Computed values

kesterite Cu2CdGeSe4 by HSE06 → formation energy from the elements -0.47 eV per atom